Simulation summary

According to r²SCAN, hydrogen in an interstitial position in sinoite (disilicon dinitride oxide) (charge -1, C1 symmetry, local vibrational mode: the 2nd highest of 2, a bend or wag of H across its bond to Si) (remark: may lie within the host's longitudinal optical band) has a proportion of the vibrational mode's kinetic energy localised on the hydrogen of the defect of 0.86.